Calculated properties

With HSE06, we obtain for PdNi2AuSn2 [Cmmm] a computed band gap of 0.0 eV. Calculations on WTa₂Si₂ [No. 127] with mBEEF yield a density of electronic states g(E) within roughly 0.2 eV on either side of the Fermi level of 0.494 states/eV per atom. Calculations on Zn₂Cu₃Sr [No. 191] with PBEsol yield a ρ(300 K) of 8 μΩ·cm. Calculations on Hg₂MgTeSSe [No. 4] with r²SCAN yield a bulk elastic modulus of 48 GPa. Calculations on BiMgCa₂As [No. 36] with PBEsol yield a polycrystalline shear wave velocity of 2.369 km/s and a Debye temperature from elastic wave velocities of 260.3 K. With PBEsol, we obtain for La₃Ca₃AsP₂S₃ [No. 8] (remark: doubtful) a low-frequency dielectric constant of 23. With rigid-ion Morse (force field), we obtain for ordered Ge₀.₅Si₀.₅O₂ [No. 47] a V/N of 9 Å³/atom. With r2SCAN+D4, we obtain for ordered In₀.₆Ga₀.₂Al₀.₂N [No. 160] a conduction-band effective mass of 0.08 m0.